Formula; Symmetry; Theory; Mean separation ⟨d⟩ between gallium and its 4 closest neighbors [Å]; Mean separation ⟨d⟩ between scandium and its 4 closest neighbors [Å]
ordered Sc0.5Ga0.5N; Cm; DFT (PBEsol); 1.985; 2.096